Computed values

Formula	Case	Functional	Remark	Shift of the vacuum level from the unmodified surface (against the potential deep in the slab) [eV]
(0001) surface of β-Si₃N₄, bare then rearranged, with 1.3 sites per nm² where 2 N were replaced by 3 O	1.50 nm^2 surface supercell	rev-vdW-DF2//r²SCAN+rVV10	a rebuilt layer, which a real surface needn't reach	0.25
HCl-modified GaN(0001) (1.9 HCl adsorbed per nm², top Ga initially 75% OH-capped and 25% H₂O-capped)	1.05 nm^2 surface supercell	HSE06//r²SCAN+rVV10	a rebuilt layer, which a real surface needn't reach; the polar slab has an unscreened field; the starting surface has a lower form	0.43
initially bare α-MoO3(010), after replacing 7.0 O per nm² by S	1.29 nm^2 surface supercell	r²SCAN+rVV10	the slab may be too thin	-0.94
hydroxyl-terminated monoclinic ZrO₂(001) with 7.5 bridging OH/nm², loaded with 1.9 HCl/nm²	1.07 nm^2 surface supercell	rev-vdW-DF2//r²SCAN+rVV10	-	0.51
Al₂O₃ (amorphous, OH-terminated, rearranged) with Br substituted for OH at an areal density of 1.8 nm⁻²	1.11 nm^2 surface supercell	HSE06//r²SCAN+rVV10	a rebuilt layer, which a real surface needn't reach; one patch of a glass that a learned potential made	1.46
(2×1)-reconstructed Si(100) with one Br on every dimer atom after Br→F exchange of 1.7 per nm²	1.18 nm^2 surface supercell	RPBE//r²SCAN+rVV10	r2SCAN+rVV10 missed its lab check on level shifts	0.15
α-cristobalite SiO₂(101), reconstructed and bearing NH₂, with 3.7 NH₂ nm⁻² replaced by F	1.63 nm^2 surface supercell	r²SCAN+rVV10	the surface is metastable, as it has a lower form	1.89
4H polytype SiC(11-20), adsorbed F coverage 3.7 nm⁻² on the initially clean surface	1.07 nm^2 surface supercell	HSE06//r²SCAN+rVV10	r2SCAN+rVV10 missed its lab check on level shifts	0.55
diamond(100)-(2×1), with one H on each dimer atom, after adsorbing 2.0 HCl per nm²	1.01 nm² cell	HSE06//r²SCAN+rVV10	a rebuilt layer, which a real surface needn't reach; r2SCAN+rVV10 missed its lab check on level shifts	0.72
F-substituted (3.2 N per nm², 3 F per N removed) AlN(10-10) with one F atop each top Al and one H atop each top N	0.93 nm^2 surface supercell	HSE06//r²SCAN+rVV10	a rebuilt layer, which a real surface needn't reach	0.97